orthorhombic Be3P2O8 in Fdd2, orthorhombic, gold interstitial (Au_i)
functional: r2SCAN, against HSE06's band edges
donor ionization energy: 3.37 eV
energy of the defect's acceptor level (E_VBM = 0): 5.03 eV
depth of the defect's deepest level from the nearer band edge: 3.37 eV